Computed values

Crystal	Space group	Case	Theory	Remark	Defect formation energy [eV]
monoclinic BaPtPd₂	C2/m, no. 12	point defect Nᵢ×, 36-atom supercell, referenced to the pure elements	HSE	doubtful: it includes the strain energy of another functional's geometry	1.48